FeCo7 (space group Fm-3m)
functional: revTPSS
largest atomic moment: 2.59 μB
magnetisation: 1.96 T
size of the spin polarisation at Fermi level: 66 %
lead of parallel spins over the best other order: 115 meV per magnetic atom

ZnFe(CO3)2 (space group R-3)
functional: r²SCAN+U
largest atomic moment: 3.51 μB
magnetisation: 0.00 T
lead of parallel spins over the best other order: -1 meV per magnetic atom

trigonal La9Pb3C2 (space group P-3m1, #164)
functional: r²SCAN
remark: the magnetic order is undecided
largest atomic moment: 0.07 μB
magnetisation: 0.05 T
size of the spin polarisation at Fermi level: 1 %

orthorhombic iridium tetrafluoride (space group Fdd2, #43)
functional: r²SCAN
largest atomic moment: 0.45 μB
magnetisation: 0.18 T
lead of parallel spins over the best other order: 2 meV per magnetic atom